PBEsol gives monoclinic IrSnTe4 (space group No. 12) a compression modulus of 51 GPa.
PBEsol gives rhombohedral CsKPdH2 (space group No. 160) a compression modulus of 14 GPa.
PET-OMAD-S (machine-learned potential) predicts that orthorhombic Al2SSe2 (space group No. 44) has a compression modulus of 27 GPa.
PBEsol gives hexagonal Ti4CuGaN2 (space group No. 187) a compression modulus of 170 GPa.
PBEsol gives Sb4S5Te (space group C2/m) a compression modulus of 18 GPa.
SevenNet-0 (machine-learned potential) predicts that orthorhombic VBiTe (space group No. 31) (remark: not the ground state) has a compression modulus of 47 GPa.
LDA gives trigonal CaSnWO6 (space group No. 149) a compression modulus of 108 GPa.
PBEsol gives tetragonal InGa2AlSb4 (space group No. 111) a compression modulus of 49 GPa.
PET-OMAD-S (machine-learned potential) predicts that AuGeAs (space group P3m1) has a compression modulus of 97 GPa.
LDA predicts that CuAgAl2Se4 (space group I-4) has a compression modulus of 74 GPa.
GAM gives orthorhombic CdHg2Te2Se (space group No. 36) a compression modulus of 29 GPa.
PBEsol predicts that Be2Mg2STe3 (space group P-4m2) has a compression modulus of 51 GPa.
PET-MAD-S 1.6+D3(BJ) (machine-learned potential) gives orthorhombic Cu2InGaO4 (space group No. 58) a compression modulus of 154 GPa.
PET-MAD-S 1.6+D3(BJ) (machine-learned potential) gives hexagonal NaSnAs (space group No. 186) a compression modulus of 33 GPa.
HISS gives hexagonal Sc2PBi (space group No. 194) a compression modulus of 85 GPa.
PET-OMAD-S (machine-learned potential) predicts that cubic Hf3SiO8 (space group No. 215) has a compression modulus of 244 GPa.
HSE06 gives tetragonal TaNbWZn (space group No. 139) a compression modulus of 196 GPa.
PBEsol gives monoclinic Cs3La2ScS6 (space group No. 8) a compression modulus of 42 GPa.
PBEsol predicts that Ni3RhAl6 (space group Amm2) has a compression modulus of 156 GPa.
PBEsol predicts that orthorhombic ZnPSe (space group No. 31) has a compression modulus of 68 GPa.
PBEsol predicts that ScGaF6 (space group R-3) has a compression modulus of 16 GPa.
PBEsol gives Cd3HgS2Se2 (space group R3m) a compression modulus of 56 GPa.
PBEsol predicts that rhombohedral V2CAl (space group No. 166) has a compression modulus of 175 GPa. Experiment gives V2CAl (P63/mmc) a bulk modulus of 152 GPa (sound velocities).
PBEsol gives Mg3GaN (space group Pm-3m) a compression modulus of 77 GPa.